DFT results

Within PBE+U, Na$_{2}$InMnF$_{8}$ (space group Cmcm) is found to have a heat of formation of -2.88 eV/atom.
Within AM05, FeNiO2 (space group P3m1) (remark: doubtful: it includes the strain energy of another functional's geometry) is found to have a heat of formation of -0.63 eV/atom.